Simulation summary

r2SCAN run on TiTaSi (No. 70) finished: spin polarization of the current (negative for minority spin) = 0.00 %, ωp,min over all directions = 2.05 eV, largest plasma energy ħω_p along any direction = 3.95 eV, resistivity scaling figure of merit ρ0 × λ = 15.6 10⁻¹⁶ Ω m², resistivity–mean free path product along the most favorable axis = 11.2 10⁻¹⁶ Ω m², ρλ figure of merit along the least favorable axis = 34.1 10⁻¹⁶ Ω m²
r²SCAN+rVV10 run on CaSn2As2 (No. 166) finished: spin polarization of the current (negative for minority spin) = 0.00 %, root mean square Fermi velocity = 3.78 10⁵ m/s, ωp,min over all directions = 0.80 eV, resistivity scaling figure of merit ρ0 × λ = 214.8 10⁻¹⁶ Ω m², resistivity–mean free path product along the most favorable axis = 193.8 10⁻¹⁶ Ω m², ρλ figure of merit along the least favorable axis = 274.3 10⁻¹⁶ Ω m²